First-principles data

| Formula | Symmetry | Functional | Calculated least direct gap [eV] |
|---|---|---|---|
| As4S4 | C2/c | HSE06 | 2.53 |